Computed values

compound & symmetry & case & functional & remark & result \\
\hline
GaAl6Sb4As3 & R3m, No. 160 & - & LAK & - & theoretical bandgap energy 0.9 eV \\
Ni2SSe2 & R-3m, No. 166 & under 1.5 GPa pressure & PBEsol & - & density of states within about 0.2 eV of the Fermi energy 0.605 states/eV per atom \\
L12 TiPt3 & Pm-3m, No. 221 & uniaxial [001] strain of +1%, laterally clamped & PET-OMAD-S (machine-learned potential) & - & strain energy per atom 1.669 meV/atom; uniaxial stress (+ tensile, − compressive) 3.568 GPa \\
BaVI4 (barium vanadium iodide) & P2/m, No. 10 & up-up-down spin configuration & LDA+U & - & largest local spin magnetic moment μ_spin 2.780 Bohr magnetons; relative energy (FM start = 0) -0.574 meV per V atom \\
Sc2Al3BN6 & R3, No. 146 & biaxially strained by +1% in the (0001) plane & PBEsol & - & mean atomic volume 11 Å³/atom \\
Ba3Fe2PbO9 & P-3m1 & - & PET-OMat-S (machine-learned potential) & without LO-TO splitting & highest phonon wavenumber at q = 0 (without LO–TO splitting) 582 1/cm \\
HfReIr2Co2Al2 & P-4m2, No. 115 & - & MACE-MPA-0 (machine-learned potential) & - & E_f -0.5 eV atom⁻¹ \\
La-Zn-Sn compound La3Zn2Sn2 & Immm, No. 71 & - & vdW-DF & doubtful: it includes the strain energy of another functional's geometry & E_f -0.6 eV atom⁻¹ \\
Mg2Zn2S3Se & Cmm2 & - & PBEsol & - & G_H 23.05 GPa; E_Hill 61.78 GPa; isotropic Poisson ratio (VRH) 0.340; longitudinal wave velocity of the polycrystalline aggregate 5.293 km s⁻¹; S-wave velocity of the polycrystalline material 2.604 km s⁻¹ \\
YScTi2V2Ir4 & C222, No. 21 & (001) in-plane biaxial strain of -4.5%, no out-of-plane cell relaxation & MACE-MPA-0 (machine-learned potential) & doubtful: it relaxed to a cell whose proportions differ from the given one's by over 8% & strain energy per atom 84.86 meV/atom; average in-plane normal stress (+ tensile, − compressive) -18.28 GPa \\
SnGeS4 & - & sheet, on the lattice of SnGeSe4 & HSE06 & - & theoretical min. direct gap 2.072 eV \\
Ga7AlN8 & Cm & at 8 GPa & r2SCAN & - & cell parameter a 21.13 Å; b-axis length 3.139 Å; lattice constant c 5.436 Å; mass density 5.977 g/cm3; mean NN distance 1.909 Å \\